At the PET-OMAD-S (machine-learned potential) level, Li₄HgP₂ [R-3m] shows a V/N of 18 Å³/atom.